First-principles data

1. Ta2Zn3Al14Si (space group C2/m): DFT (r2SCAN) ⟨ε$_2$^inter⟩ (λ = 800–2500 nm) 93.5, mean absorption cross section per unit volume of a small sphere in water at wavelengths from 700 to 1350 nm 2.1 μm² per μm³, mean absorption cross section per unit volume of a small sphere in water at wavelengths from 400 to 700 nm 6.8 μm² per μm³
2. In$_4$Al intermetallic (space group I4/m), start: r²SCAN: G0W0@r²SCAN G0W0 quasiparticle lifetime of electrons 2 eV above the Fermi level 12.5 fs, electron λ$_{inel}$ (2 eV, G₀W₀) 19.5 nm, inelastic lifetime τ of 2 eV holes in the G0W0 approximation 9.7 fs, hot-hole inelastic mean free path λ$_h$ at 2 eV from one-shot GW 12.8 nm, electron λ$_{inel}$ (5 eV, G₀W₀) 3.3 nm
3. AlGe$_8$Sb (space group Imm2): r²SCAN+rVV10 volume per atom 23.9 A^3/atom
4. CuHg$_3$O$_4$ (copper mercury oxide) (space group C2/c): Boltzmann equation in r²SCAN+U (remark: without scattering by spins) κ$_{lat}$ anisotropy ratio (max/min) at 300 K from BTE calculations using r2SCAN with a Hubbard U correction 2.60, smallest principal value of the lattice thermal conductivity tensor at 300 K from the Boltzmann transport equation with r²SCAN+U 1.68 W/m-K, average lattice thermal conductivity at 300 K (r2SCAN+U) 2.68 W/m-K